compound & system & functional & remark & result \\
\hline
gaseous RhH(acac)(NH2)(CO) & acac: acetylacetonate & ωB97X-D3(BJ) & a species has a lower, rearranged form & μ_tot 2.56 D \\
free pair of neutral carbon and magnesium atoms & sign convention: + for a positive Mg end, state: lowest found & scalar-relativistic r2SCAN & - & dipole moment at a separation of 0.07 Å -0.66 D; dipole moment at a separation of 0.1 Å -1.05 D; dipole moment at a separation of 0.125 Å -1.30 D; dipole moment at a separation of 0.15 Å -1.48 D; dipole moment at a separation of 0.2 Å -1.54 D; dipole moment at a separation of 0.25 Å -2.75 D \\
gaseous Te(SiH3)Cl & name: chloro(silyl)tellurium & ωB97M-V without VV10//ωB97X-D3(BJ) & - & μ_tot 2.05 D \\
gaseous BCl3(AsH3) & name: (arsine)trichloroboron & ωB97M-V without VV10//ωB97X-D3(BJ) & - & μ_tot 5.34 D \\
free pair of neutral helium and thallium atoms & sign convention: + for a positive Tl end, state: lowest found & scalar-relativistic r2SCAN & - & dipole moment at a separation of 0.1 Å 0.06 D; dipole moment at a separation of 0.125 Å 0.09 D; dipole moment at a separation of 0.15 Å 0.10 D; dipole moment at a separation of 0.2 Å 0.08 D; dipole moment at a separation of 0.25 Å 0.04 D; dipole moment at a separation of 0.3 Å 0.00 D \\
gaseous Hf(C4H9Se)2(C5H5)2 (C4H9Se has SMILES CC(C)(C)[Se-]) & from the crystal with space group P41212, 4 formula units per primitive cell, hypothetical packing copied from the Zr analogue & rev-vdW-DF2 & - & total dipole moment μ_tot 1.80 D; smallest harmonic vibrational wavenumber ν̃_min 26 1/cm; d_avg(Hf–Se) 2.619 Å; d_avg(Hf–C) 2.505 Å \\
free pair of neutral magnesium and osmium atoms & sign convention: + for a positive Os end, state: lowest found & scalar-relativistic r2SCAN & - & dipole moment at a separation of 1.2 Å -1.79 D; dipole moment at a separation of 1.3 Å -1.68 D; dipole moment at a separation of 1.4 Å -0.26 D; dipole moment at a separation of 1.5 Å -1.86 D; dipole moment at a separation of 1.6 Å -2.01 D; dipole moment at a separation of 1.8 Å -2.21 D \\
gaseous IrH2Cl(CO)2 & - & ωB97X-D3(BJ) & - & μ_tot 3.16 D \\
gaseous YH3 & name: yttrium trihydride & ωB97M-V without VV10//ωB97X-D3(BJ) & - & μ_tot 0.27 D \\
gaseous MgCp(NMe2) & - & PBE0-D3(BJ) & - & molecular dipole 1.28 D; HOMO energy, E_HOMO -5.10 eV; calculated HOMO–LUMO gap 4.58 eV; ZPE 431.8 kJ mol⁻¹; standard absolute molar entropy, 298 K 400 J/(mol K); harmonic frequency of the strongest IR band 2930 1/cm \\
gaseous Si(OMe)3(Me-amd) & Me-amd: N,N'-dimethylacetamidinato & PBE0-D3(BJ) & - & molecular dipole 2.62 D; HOMO energy, E_HOMO -6.26 eV; calculated HOMO–LUMO gap 5.95 eV; ZPE 687.1 kJ mol⁻¹; standard absolute molar entropy, 298 K 579 J/(mol K); harmonic frequency of the strongest IR band 1732 1/cm \\
gaseous Si(CH3)2(N(CH3)2)(NHSi(NH2)3) & - & ωB97X-D3(BJ) & - & μ_tot 0.62 D \\
gaseous Pt(CH2CHCH2)2(SiH3)2 & - & ωB97X-D3(BJ) & - & μ_tot 4.02 D \\
gaseous [Cu(Me-amd)]2 & Me-amd: N,N'-dimethylacetamidinato & PBE0-D3(BJ) & - & molecular dipole 0.01 D; HOMO energy, E_HOMO -4.90 eV; calculated HOMO–LUMO gap 4.60 eV; ZPE 698.8 kJ mol⁻¹; standard absolute molar entropy, 298 K 571 J/(mol K); harmonic frequency of the strongest IR band 1619 1/cm \\
gaseous Hf(N(SiH3)2)(N(CH3)2)2Cp & - & ωB97X-D3(BJ) & - & μ_tot 2.62 D \\
gaseous Si(CF3)Cl2 & name: dichloro(trifluoromethyl)silicon & ωB97M-V without VV10//ωB97X-D3(BJ) & - & μ_tot 1.51 D \\
gaseous Ru(SiH3)(dmpd) & dmpd: 2,4-dimethylpentadienyl & ωB97X-D3(BJ) & - & μ_tot 5.06 D \\
gaseous TeHPh & - & PBE0-D3(BJ) & - & molecular dipole 1.43 D; HOMO energy, E_HOMO -6.26 eV; calculated HOMO–LUMO gap 5.29 eV; ZPE 254.7 kJ mol⁻¹; standard absolute molar entropy, 298 K 358 J/(mol K); harmonic frequency of the strongest IR band 2134 1/cm \\
free pair of neutral aluminum and barium atoms & sign convention: + for a positive Ba end, state: lowest found & scalar-relativistic r2SCAN & - & dipole moment at a separation of 0.25 Å 0.25 D; dipole moment at a separation of 0.3 Å -0.73 D; dipole moment at a separation of 0.35 Å -2.28 D; dipole moment at a separation of 0.4 Å -3.47 D; dipole moment at a separation of 0.45 Å -1.50 D; dipole moment at a separation of 0.5 Å -2.03 D \\
an isolated pair of neutral Na and Cs atoms & lowest electronic state found, positive if the Cs end is positive & scalar-relativistic r2SCAN & - & dipole moment at a separation of 1.2 Å 3.85 D; dipole moment at a separation of 1.3 Å 3.82 D; dipole moment at a separation of 1.4 Å 3.90 D; dipole moment at a separation of 1.5 Å 4.00 D; dipole moment at a separation of 1.6 Å 4.09 D; dipole moment at a separation of 1.8 Å 4.16 D \\
gaseous Ga(hmds)3 & hmds: bis(trimethylsilyl)amido & PBE0-D3(BJ) & - & molecular dipole 0.00 D; HOMO energy, E_HOMO -6.87 eV; calculated HOMO–LUMO gap 6.50 eV; ZPE 1811.2 kJ mol⁻¹; standard absolute molar entropy, 298 K 1096 J/(mol K); harmonic frequency of the strongest IR band 894 1/cm \\
gaseous TaCl5(NMe3) & name: pentachloro(trimethylamine)tantalum & ωB97M-V without VV10//ωB97X-D3(BJ) & - & μ_tot 5.15 D \\
free pair of neutral krypton and antimony atoms & sign convention: + for a positive Sb end, state: lowest found & scalar-relativistic r2SCAN & - & dipole moment at a separation of 0.7 Å -3.14 D; dipole moment at a separation of 0.8 Å -3.71 D; dipole moment at a separation of 0.9 Å -3.63 D; dipole moment at a separation of 1 Å -3.83 D; dipole moment at a separation of 1.1 Å -4.14 D; dipole moment at a separation of 1.2 Å -4.44 D \\
gaseous Co(dmamp)3 & dmamp: 1-dimethylamino-2-methyl-2-propoxo & PBE0-D3(BJ) & a ground state's spin is unsure & molecular dipole 0.81 D; HOMO energy, E_HOMO -5.94 eV; calculated HOMO–LUMO gap 3.92 eV; ZPE 1578.2 kJ mol⁻¹; standard absolute molar entropy, 298 K 817 J/(mol K); harmonic frequency of the strongest IR band 3007 1/cm \\
an isolated pair of neutral Sc and Hf atoms & lowest electronic state found, positive if the Hf end is positive & scalar-relativistic r2SCAN & - & dipole moment at a separation of 1.3 Å -0.64 D; dipole moment at a separation of 1.4 Å -0.88 D; dipole moment at a separation of 1.5 Å -1.49 D; dipole moment at a separation of 1.6 Å -1.71 D; dipole moment at a separation of 1.8 Å -3.99 D; dipole moment at a separation of 2 Å -3.46 D \\
gaseous HfCl3(OCH2CF3) & name: trichloro(2,2,2-trifluoroethoxo)hafnium & ωB97M-V without VV10//ωB97X-D3(BJ) & - & μ_tot 2.50 D \\
gaseous RuHI(CO)3 & - & ωB97X-D3(BJ) & - & μ_tot 2.82 D \\
gaseous [ZnH(OMe)]2 & - & PBE0-D3(BJ) & - & molecular dipole 0.10 D; HOMO energy, E_HOMO -7.75 eV; calculated HOMO–LUMO gap 7.46 eV; ZPE 254.0 kJ mol⁻¹; standard absolute molar entropy, 298 K 443 J/(mol K); harmonic frequency of the strongest IR band 1124 1/cm \\
gaseous SnH2(NMe2)2 & - & PBE0-D3(BJ) & - & molecular dipole 0.39 D; HOMO energy, E_HOMO -5.91 eV; calculated HOMO–LUMO gap 5.65 eV; ZPE 463.2 kJ mol⁻¹; standard absolute molar entropy, 298 K 438 J/(mol K); harmonic frequency of the strongest IR band 2949 1/cm \\
an isolated pair of neutral Cd and Hf atoms & lowest electronic state found, positive if the Hf end is positive & scalar-relativistic r2SCAN & - & dipole moment at a separation of 2.6 Å 0.31 D; dipole moment at a separation of 2.8 Å 0.23 D \\
gaseous In(OiPr)3 & name: triisopropoxoindium & ωB97M-V without VV10//ωB97X-D3(BJ) & - & μ_tot 0.01 D \\
gaseous CCl3Br & name: bromotrichloromethane & ωB97M-V without VV10//ωB97X-D3(BJ) & - & μ_tot 0.12 D; mean static electronic polarizability ⟨α⟩ 11.5 Å^3 \\